Simulation summary

compound & symmetry & theory & other spins edge below the valence band top [eV] & other spins edge above the conduction band bottom [eV] \\
\hline
K$_{3}$TiCl$_{6}$ & P2$_{1}$/c & r2SCAN+U+rVV10 & 1.69 & 0.61 \\
CuMnPu$_{2}$O$_{8}$ & Cmmm & r2SCAN+U & 0.46 & 1.76 \\
Cs$_{2}$Zn$_{3}$NpF$_{12}$ & R-3m & r2SCAN+U & 0.00 & 0.26 \\
SrCa$_{7}$Mn$_{7}$TiO$_{24}$ & R3m & r2SCAN+U & 0.05 & 0.00 \\